First-principles data

formula & symmetry & case & method & remark & smallest-magnitude principal component of A(²⁷Al) [MHz] & principal ²⁷Al hyperfine coupling of second-largest magnitude [MHz] & principal ²⁷Al hyperfine coupling of largest magnitude [MHz] \\
\hline
wurtzite AlN & P63mc & Sc on Al's site next to Ti on Al's site, charge -1, spin 1, about Cs symmetry, nucleus: Al with 4 N at 1.85 to 1.92 Å, 3.27 Å from the atom with the most spin, mean of 2 alike & HSE06 & the isotropic part lacks core polarization & 2.25 & 2.65 & 3.46 \\